First-principles data

Task: estimate the DFT-HSE06 result for monoclinic SrLaAgZn (space group Cm) (remark: doubtful: it includes the strain energy of another functional's geometry).
Answer: ΔHf -0.22 eV per atom

Task: estimate the r2SCAN+D3(BJ) result for monoclinic TiTe₃ (space group P2₁/m) (under uniaxial strain of +1.5% in the [100] direction).
Answer: cell length a 5.977 Å, cell length b 3.739 Å, lattice constant c 9.920 Å, mass density 6.535 g/cm^3, average distance from each atom to its closest neighbor 2.812 Å and shortest Te–neighbor distance in the first coordination shell 2.807 Å

Task: estimate the B3LYP result for CuBC4N4 (space group P-43m) (-2% biaxial strain in the (110) plane) (remark: doubtful: the step to a band edge, which was taken from another method's bands, may not hold here).
Answer: theoretical VBM–CBM gap 5.13 eV

Q: What does rigid-ion Morse (force field) give for monoclinic Sr₅CaO₆ (space group C2/m) (biaxial ε∥ = -2%, (010) plane)?
A: The strain energy Es is 6.416 meV atom⁻¹ and the average in-plane normal stress (+ tensile, − compressive) is -3.216 GPa.

Task: estimate the PET-MAD-S 1.6 (machine-learned potential) result for tetragonal TaNbWRu₃ (space group P4mm).
Answer: ΔHf -0.14 eV per atom

Task: estimate the DFT-r2SCAN result for rhombohedral KPrS₂ (space group R3̄m) (biaxial ε∥ = +0.8%, (0001) plane).
Answer: magnetic moment per atom 0.50 μ_B/atom

Q: What does DFT-PBEsol give for tetragonal Ti₅Rh₄Al (space group P4/mmm)?
A: The optical reflectivity at a wavelength of 589 nm is 49.32 %, the real part of the complex refractive index at 589 nm is 3.422, the extinction coefficient κ (λ = 589 nm) is 2.730, the real part of the complex refractive index at 193 nm is 1.125, the extinction coefficient κ (λ = 193 nm) is 2.500 and the frequency of the lowest Γ-point optical mode (negative values denote imaginary frequencies) is 60.96 cm⁻¹.

Q: What does TM give for tetragonal CoGaAl (space group P4₂/mmc)?
A: The D(E) averaged from about 0.2 eV below to about 0.2 eV above EF is 0.503 states/eV per atom.

Q: What does N12 give for rhombohedral VO (space group R3̄m) (C2/m starting geometry)?
A: The D(E) averaged from about 0.4 eV below to about 0.4 eV above EF is 0.708 states/eV per atom and the energy relative to the R3̄m phase is 1.37 meV atom⁻¹.

Task: estimate the DFT (LDA) result for orthorhombic FeRhPtAu₅ (space group Pmm2).
Answer: D(E) averaged from about 0.2 eV below to about 0.2 eV above EF 0.634 states/eV per atom, spin polarization near EF -37.45 % and maximum site-projected spin moment 3.142 Bohr magnetons

Q: What does DFT-r2SCAN give for tetragonal Cs₂TeCl₂Br₄ (space group I4/mmm)?
A: The harmonic average of the effective mass of holes over crystal directions is 1.447 m_0.

Q: What does MS2 give for cubic K₂NbRuO₆ (space group Fm3̄m)?
A: The D(E) averaged from about 0.2 eV below to about 0.2 eV above EF is 0.547 states/eV per atom.

Task: estimate the DFT-PBEsol result for tetragonal MnCuCo₄Sn₂ (space group P4/mmm) (biaxial ε∥ = +1.5%, (001) plane).
Answer: cell length a 3.975 Å, lattice constant c 12.95 Å, mass density 9.604 g/cm^3, average distance from each atom to its closest neighbor 2.551 Å, shortest Sn–neighbor distance in the first coordination shell 2.550 Å and maximum distance from Sn to its first-shell neighbors 2.811 Å

Task: estimate the rVV10 result for hexagonal Sr₄PdCuZn₂ (space group P6̄m2) (lattice fixed to that of Ba₄PdCuZn₂).
Answer: compression modulus 10 GPa

Q: What does DFT-PBEsol give for tetragonal ZrSi₅N₈ (space group I4̄) (remark: doubtful: the cell is unstable against strain in DFT)?
A: The C11 is 65.19 GPa, the C12 is 465.2 GPa, the C13 is 182.0 GPa, the C33 is 244.1 GPa and the C44 is 109.2 GPa.

Task: estimate the MACE-MPA-0+D3(BJ) (machine-learned potential) result for InAlO3 (space group R3c).
Answer: frequency of the lowest Γ-point optical mode (negative values denote imaginary frequencies) 140.2 cm⁻¹